DFT results

[MACE-MPA-0 (machine-learned potential)] HfWMo₂Si₈ (Cmmm), V_Si× (next to 1 Hf, 4 Mo and 5 Si), vs. pure elements, 24 atoms/cell: formation energy = 1.89 eV
[r²SCAN+rVV10] CuC4N2H4Cl2, sheet: largest spin moment on one atom = 0.612 μB
[r2SCAN] SrRuNiO₆ (P312), (112̄0) facet, slab thickness = 10.0 Å: largest spin moment on one atom = 1.011 μB
[r²SCAN+rVV10] CsCu3O2 (P-3m1): theoretical widest gap near the Fermi level = 1.683 eV, theoretical gap between filled and empty levels = 1.683 eV
[r2SCAN] Ba₃ZrRu₂O₉ (P6₃/mmc), Pb_Ru, on 1 of 4 sublattice sites: lattice constant a = 5.857 Å, lattice constant c = 14.62 Å, mean distance from the doped site to its 6 nearest neighbours = 2.165 Å, change in volume per atom = 4.327 %
[PBEsol] La₂CdAs₄ (P4̄m2): volume = 24.4 Å³/atom
[HSE06] YCu₄Zn₂ (I4/mmm), Y_Cu×, 28-site supercell: density of states within about 0.4 eV of the Fermi level = 0.319 states/eV per atom
[r2SCAN] Cd₂ZnTe₃ (C2), (1 0 0) facet, slab thickness = 20.2 Å: electron affinity = 3.89 eV
[r²SCAN+D3(BJ)] CuAlF₆ (R3̄), V_Al×, 32-site supercell: theoretical widest gap near the Fermi level = 0.509 eV, theoretical gap between filled and empty levels = 0.509 eV
[PBEsol] Cs₂TcBr₄I₂ (I4/mmm), (1 0 0) facet, slab thickness = 11.7 Å: surface energy = 0.11 J/m2
[PBEsol+D3(BJ)] CuIn₂AsTe₂ (I4̄m2), (1 0 0) facet, slab thickness = 8.7 Å (remark: doubtful: it includes the strain energy of another functional's geometry): surface energy = 0.74 J/m2
[r2SCAN] Sc₂Ni₆B (Fm3̄m), C_B, on 1 of 4 sublattice sites: substitution energy = 1.05 eV
[PBEsol] MgHf₂O₅ (Cmcm): volume = 13.1 Å³/atom
[PBEsol] Ba₂GeTe₂F₂ (P4̄m2), V_Ba×, vs. pure elements, 28 atoms/cell: formation energy = 4.45 eV
[PBEsol+DMFT] Nb₁₁CuO₁₂ (I4/mmm): largest lasting moment of a d shell in the paramagnet = 0.102 μB, largest instantaneous moment of a d shell = 1.578 μB
[PBEsol] BaTiNiAs₂ (I4̄m2), (1 0 0) facet, slab thickness = 10.0 Å: largest spin moment on one atom = 0.488 μB
[PBEsol] Ru₃Ni₃GeSi₂ (P6̄2m): density of states within about 0.4 eV of the Fermi level = 0.757 states/eV per atom
[mBEEF] ordered BaZr₀.₅Ti₀.₅O₃ (Fm3̄m), Liᵢ×, vs. pure elements, 40 atoms/cell (remark: doubtful: it includes the strain energy of another functional's geometry): formation energy = 1.20 eV
[PBEsol] K₄Li₃AgSe₄ (I4̄2m): formation energy = -1.08 eV/atom
[HSE06] Zr₄WZn₃ (P4/mmm), Ag_Zn (next to 1 W, 5 Zn and 8 Zr), on 1 of 12 sublattice sites: substitution energy = 0.75 eV
[PBEsol] Hf₃Zr₃AuSb₂ (P6̄2m), (101̄0) facet, slab thickness = 6.7 Å: theoretical band gap = 0.00 eV
[r2SCAN] CsK₂AsO₄ (I4̄2m), (1 0 0) facet, slab thickness = 15.9 Å: theoretical smallest direct gap = 3.740 eV
[r²SCAN+rVV10] FeGe₃ (P1̄), V_Ge× (site 2 of 3), 32-site supercell (remark: doubtful: the moment doesn't fit the electron count, so bands are partly filled on this k-mesh): net spin moment of the cell = 1.2 μB, largest spin moment on one atom = 1.768 μB
[HSE06] chalcopyrite AgAlTe₂, Mo_Al, on 1 of 8 sublattice sites: lattice constant a = 6.379 Å, lattice constant c = 12.15 Å, mean distance from the doped site to its 4 nearest neighbours = 2.641 Å, change in volume per atom = 0.210 %
[HSE06] RuB2 (Pmmn), (110) surface, 9.7 Å film (remark: doubtful: it includes the strain energy of another functional's geometry): surface energy = 2.36 J/m2
[r2SCAN] ZnCr₂Te₄ (Fd3̄m), Znᵢ×, 28-site supercell: largest shift of a host atom = 0.188 Å
[LDA] Sc3IrO7 (C2221), neutral Sc interstitial, 44-atom cell, from the pure elements (remark: not the ground state; doubtful: it includes the strain energy of another functional's geometry): formation energy = -6.73 eV
[PBEsol] ZrCuGa (F-43m) (remark: without LO-TO splitting): highest zone-center phonon = 241 cm-1
[AM05] Pt2B (P63/mmc), Au substituting for Pt, 1 in 16: density of states within about 0.4 eV of the Fermi level = 0.464 states/eV per atom
[r²SCAN+rVV10] TlCdFBr₂ (P2₁/m), two-dimensional (2D) nanosheet, 2-layer-thick film: ionization potential = 6.86 eV
[LDA] CaLa₃Se₄ (Cmmm), I_Se (next to 2 Ca and 4 La), on 1 of 16 sublattice sites (remark: doubtful: it includes the strain energy of another functional's geometry): substitution energy = 1.45 eV
[PET-OMat-S (machine-learned potential)] MoVSe2Te2 (P3m1), Ta substituting for V, 1 in 4 (remark: doubtful: it includes the strain energy of another functional's geometry): substitution energy = -0.13 eV